DFT results

crystal & symmetry & case & method & volume [Å³/atom] \\
\hline
RaPtCl$_{6}$ & R$\bar{3}$m, rhombohedral & ε$_{biax}$ = +1.5% in the (0001) plane & SG4 & 27.0 \\
Y6AsP4Bi & C2/m & - & PBEsol & 23.6 \\